Q: What does LAK on r2SCAN geometries give for an O atom (bonded to 1 Ga and 2 Zn; 3.51 Å from the defect) at an O vacancy (charge 0; the missing O was bonded to 4 Zn; nearest metals Zn at 1.6 Å, Zn at 1.8 Å, Zn at 1.8 Å, Zn at 2.9 Å and Zn at 3.1 Å) in amorphous multicomponent oxide with In, Ga and Zn cations in a mole ratio of 1:3:6 (remark: such values missed their lab check; a learned potential made the glass)?
A: The C_Q(¹⁷O) is -2.81 MHz.

Task: estimate the harmonic transition-state theory on r2SCAN+rVV10//rev-vdW-DF2 result for CHCHCHCCHCH* + O* → CHCHCCHCCH* + OH* on Rh(100) (remark: the same calculation in rev-vdW-DF2 missed its lab check on barriers).
Answer: log10(kf/s⁻¹) at 200 °C, per site at unit coverages -4.0, log10(kf/s⁻¹) at 300 °C, per site at unit coverages -1.1, log10(kf/s⁻¹) at 400 °C, per site at unit coverages 1.0 and 300 °C reverse rate constant per site at unit coverages, log10(k/s⁻¹) -3.9

Task: estimate the PBEsol on r2SCAN geometries result for a lattice Hf atom given an initial recoil energy in HfO₂ (hafnium oxide) (m-phase (baddeleyite), a < b < c, β = 99°, 7 oxygen neighbours, supercell of 192 atoms at 0 K, launched along [-1 -0.09 0.02], 47° from pointing at a bonded neighbour, closest approach of the path line 0.8 Å to the O atom 3.5 Å ahead, single 51.4 eV recoil event) (remark: not checked against measurements).
Answer: stored energy of the relaxed damage 11.30 eV

Q: What does r2SCAN+rVV10 give for the reaction H2S(g) → SH* + H* (dissociative adsorption; SH goes to the Ga atom and H to the As atom) at the two atoms of one dimer (bare Ga and bare As) on c(4×4)α reconstruction of clean GaAs(001) (middle dimer of the dimer group, 1.28 nm² slab cell)?
A: The ZPE correction to the activation barrier, relative to the adsorbed state is -0.10 eV, the ZPE contribution to the saddle-point energy relative to the separated reactants is -0.02 eV, the ZPE shift of the initial-state adsorption energy (before reaction) is 0.08 eV and the ZPE correction to the reaction energy, separated reactants → product is 0.04 eV.

Q: What does r2SCAN on r2SCAN+rVV10 geometries give for the reaction C=C + HBr → C(Br)-CH of one molecule with one C=C bond in hydrogenated amorphous carbon (a-C:H) with 36% H (modelled as C96H54) (at one 1.37 Å bond picked for a low product, with the attacked C bonded to 1 H and 2 C, and the double bond's other C to 3 C at angles of 108° and 127° to the bond) (remark: not checked against measurements; the glass is a bond-switching model; other bonds change too; the molecule is no longer intact at the start)?
A: The E(pre-reaction complex) − E(empty glass) − E(free molecule) is -1.17 eV.

Q: What does r2SCAN give for a Ga atom (bonded to 5 O; 3.62 Å from the defect) at interstitial H (charge +1; as a hydroxyl; nearest metals Ga at 2.5 Å, Ga at 2.5 Å, Ga at 2.6 Å, Ga at 2.8 Å and Ga at 2.8 Å) in amorphous form of Ga₂O₃ (remark: not checked against measurements; a learned potential made the glass; without the cell's charged background, about 0.2 eV higher per unit of positive charge; with the core hole its sign may differ)?
A: The initial-state Ga 1s core-level binding energy shift relative to the Ga average in the defect-free film is 0.07 eV and the initial-state Ga 1s core-level binding energy shift relative to the same atom in the defect-free structure is 0.00 eV.

Task: estimate the HSE06 result for Ru on Ti's site in tetragonal SrTiO3 (I4/mcm) (charge 0, spin 1, about C1 symmetry, nucleus: Sr with 12 O at 2.65 to 2.87 Å, 3.39 Å from the atom with the most spin) (remark: some of the distortion may be the host's own; the sign means little, as η is near 1).
Answer: electric quadrupole coupling constant of strontium-87 2.99 MHz and asymmetry parameter of the electric-field-gradient (EFG) tensor 0.91

Q: What does RPBE//rev-vdW-DF2 give for the bond-breaking step MoOCl₃* → MoOCl₂* + Cl* on aluminum-precovered molybdenum (110), 14.3 Al nm⁻² (1.12 nm² of surface per periodic cell)?
A: The apparent activation energy relative to the gas-phase reactant is -1.84 eV and the transition-state energy relative to that on the clean surface, both referenced to the gas phase is 1.17 eV.